DFT results

[RPBE//r²SCAN+rVV10] hydroxylated (0001) slab of hexagonal La2O3 bearing 10.0 OH per square nanometer of surface, reaction O-H* + O-Ti(NMe2)3* → (O)2Ti(NMe2)2* + HNMe2 (later ligand exchange; following O-H* + Ti(NMe2)4 → O-Ti(NMe2)3* + HNMe2; the grafted Ti is bonded to one O and one OH of the surface), 1.20 nm² cell (remark: not checked against measurements; includes a rearrangement after desorption; other bonds change too): energy of desorption of the gaseous product = -1.07 eV
[BEEF-vdW on rescaled rev-vdW-DF2 geometries] Cl penetration into Ti5Si3(0001) (Si/Ti termination), 2.1 Cl atoms/nm², from its most stable site up to 2.15 Å deep to that 2.15 to 4.3 Å deep (remark: not checked against measurements; run without spin, though it may be magnetic): overall ΔE‡ (no ZPE correction) = 2.93 eV
[RPBE//rev-vdW-DF2] reaction Mo((CH3)3CN)2(N(CH3)2)2(g) + 8/3 SiH3Cl(g) → MoSi2(s) + 2/3 SiCl4(g) + 2 CH3C(CH2)CH3(g) + 2 CH3NCH2(g) + 6 H2(g) + N2(g) (remark: this method missed its lab check, putting depositions too far uphill): electronic energy of reaction = 1.20 eV, reaction Gibbs energy at 200 °C with all gaseous species at partial pressures of 1 bar = -4.63 eV, reaction Gibbs energy at 300 °C with all gaseous species at partial pressures of 1 bar = -5.67 eV, reaction Gibbs energy at 400 °C with all gaseous species at partial pressures of 1 bar = -6.71 eV
[r²SCAN-D4/SMD//B3LYP-D4] reaction Si(CH3)3-NHSiH3 + HF + HCl (aq, Si-N cleavage, SiCN cluster model), 3 further explicit waters, etchant at 1 mol/L, its parts already together, direct path with no adduct (remark: this method missed its lab check; ωB97M-V's Si-N barriers are far below those from measured etch rates): Gibbs free energy barrier at 25 °C (largest rise from the reactants or any preceding minimum) = 38.7 kJ/mol, log10 of the Eyring rate constant per bond (s⁻¹) at 25 °C and 1 M preassociated etchant = 6.0
[DFT-HSE06] an O vacancy near the interface of amorphous HfO2 on amorphous Al2O3, 5.5 Å into the amorphous HfO2 from interface 1, at a site bonded to 3 Hf (remark: one site in one model): net magnetic moment (spin only) in charge state +1 = 1 μB, minimum Hf–Hf distance across the vacancy (q = +1) = 3.69 angstrom, largest atomic Hirshfeld spin population, on Hf, charge state +1 = 0.50 μB
[r²SCAN ΔSCF on r²SCAN+rVV10 geometries] pristine copper (111) substrate, O atom (bonded to C and Ti, and to Cu of the surface; one of 2 alike) of intact adsorbed Ti(OMe)4, coverage 1.14 per nm² (remark: not checked against measurements): core-level O 1s binding-energy shift (relative to O bonded to C and Ti in gaseous Ti(OMe)4, after adding the adsorbate-free surface's work function) = -0.42 eV, initial-state part of the O 1s shift (relative to O bonded to C and Ti in gaseous Ti(OMe)4, after adding the adsorbate-free surface's work function) = 1.97 eV, final-state (screening) part of the O 1s shift (relative to O bonded to C and Ti in gaseous Ti(OMe)4, after adding the adsorbate-free surface's work function) = -2.39 eV
[optB86b-vdW on r²SCAN geometries] Ti2CN in I4_1/amd, In replacing Ti (In_Ti), an ordered alloy (remark: not checked against measurements): solution energy of In relative to bulk In and bulk Ti = 6.30 eV
[RPBE//r²SCAN+rVV10] clean tungsten (110) surface, reaction F* + SiMe3* → SiMe3F (ligand's removal by a reducing agent's fragment; following SiMe3F → SiMe3* + F*; the grafted Si is bonded to three W of the surface), 1.13 nm² cell (remark: not checked against measurements; other bonds change too): reaction energy to the separated products = -0.31 eV, reaction energy with products still adsorbed = 0.11 eV, energy of desorption of the gaseous product = -0.41 eV
[B3LYP-D4/C-PCM] the intermediate in the aqueous cleavage of the Si-Si bond of SiH2(SiH3)-SiH3 (a cluster model of silicon) by HF2⁻, 4 further explicit waters, etchant at 1 mol/L, associative path; at this point: adduct: Si–Si distance to the leaving group = 2.458 angstrom, length of the new Si-F bond = 1.922 angstrom, ∠(new ligand–central atom–leaving group) = 177 °
[DD-r²SCAN] m-HfO2, defect pair of Nb replacing Hf and Sn replacing Hf (Nb_Hf–Sn_Hf), in its lowest form at each charge (remark: the supercell may bias an open shell's anisotropy; not checked against measurements): dE_f/dε for biaxial strain in the (001) plane, tension positive, q = 0 = 73 meV/%, slope of defect formation energy vs. axial tensile strain, uniaxial stress in the [100] direction, q = 0 = 11 meV/%
[DFT-r2SCAN] amorphous Ga-Zn-O with Ga:Zn = 2:1, O atom (bonded to 2 Ga and 1 Zn at 1.81 to 1.97 Å), defect-free, quenched sample 5 (remark: such values missed their lab check; a learned potential made the glass): nuclear quadrupole coupling constant C_Q of ¹⁷O = 5.46 MHz, asymmetry η_Q of the quadrupole coupling tensor = 0.22
[DD-r²SCAN] 4H-SiC, defect pair of N replacing C and O replacing C (N_C–O_C), on the hexagonal site of C and the hexagonal site of C, net spin 0 μB at charge +3 and 1 μB at charge +2 (remark: the pair isn't bound at some charges): transition level ε(3+/2+) measured from the VBM = 1.73 eV, transition level ε(3+/2+) measured down from the CBM = 1.77 eV